formula & symmetry & functional & lattice thermal conductivity along the most conductive direction at 300 K (BTE, r2SCAN+U) [W/m-K] & increase in lattice thermal conductivity on full isotopic purification at 300 K (dispersion-corrected r2SCAN+U) [%] \\
\hline
Ti3GeO8 & #21 & r²SCAN+U+rVV10 & 14.85 & 0.71 \\